Within r²SCAN on HSE06 geometries, arsenic on the silicon site neighboring a hydrogen interstitial defect in 4H-carborundum (4H polytype, charge +1, spin 1/2, on the quasi-cubic site of Si, about Cs symmetry, nucleus: Si with 4 C at 1.87 Å and 1 H at 1.94 Å, 3.26 Å from the atom with the most spin) (remark: this charge is never the stable one) is found to have a Voronoi spin population of the atom of 0.021 electrons. Within PBEsol on HSE06 geometries, molybdenum on the hafnium site in monoclinic hafnium(IV) oxide (P2₁/c, No. 14) (charge -1, spin 3/2, about C1 symmetry, nucleus: Hf with 7 O at 2.05 to 2.24 Å, 3.16 Å from the atom with the most spin) is found to have a Voronoi spin population of the atom of 0.008 electrons. Within PBEsol on HSE06 geometries, tungsten on a lattice site in diamond cubic elemental silicon (charge 0, spin 1, about Td symmetry, nucleus: Si with 4 Si at 2.36 Å, 4.53 Å from the atom with the most spin, mean of 12 alike) is found to have a Voronoi spin population of the atom of 0.004 electrons. Within DD-PBE0 on HSE06 geometries, phosphorus on the silicon site neighboring phosphorus on the silicon site in β-trisilicon tetranitride (charge -1, spin 1/2, about C1 symmetry, nucleus: P with 2 N at 1.73 to 1.76 Å, part of the defect and with the most spin) (remark: this charge is never the stable one) is found to have a Voronoi spin population of the atom of 0.577 electrons. Within HSE06, niobium on the silicon site in low quartz (silicon(IV) oxide) (charge -1, spin 1, about C2 symmetry, nucleus: Nb with 4 O at 1.97 to 2.02 Å, part of the defect and with the most spin) is found to have a Voronoi spin population of the atom of 1.552 electrons, a s contribution to the site's PAW-sphere spin magnetisation of 0.022 electrons, a site-projected net spin of p character (PAW sphere) of 0.008 electrons and an atomic d spin population ρd (PAW sphere) of 1.458 electrons.